First-principles data

[DFT-HSE06] V_N near the SiO2/GaN interface on the polar faces of GaN, 5.9 Å deep in GaN from interface 2, the N-polar (000-1) face of GaN in contact with SiO2, 4-fold Ga coordinated (remark: one site in one model; this method missed its lab check): ionic relaxation energy in charge state -1 after a vertical transition from charge state 0 = 0.78 eV, vertical trap level above EV of GaN, charge state -1 → 0 = 2.23 eV, ionic relaxation energy in charge state 0 after a vertical transition from charge state -1 = 0.79 eV, configuration coordinate displacement ΔQ for the 0/-1 transition = 3.5 amu^½ Å